Computed values

Sn₂HfSe₆ (space group R3̄, rhombohedral), atomically thin sheet, 1 layer thick
functional: DFT-r2SCAN
E_vac − E_CBM: 5.7 eV

(100)-oriented PtCa₂O₄ surface (space group Pbam, orthorhombic), 14.3 Å thick
functional: r²SCAN+rVV10
E_vac − E_CBM: 3.8 eV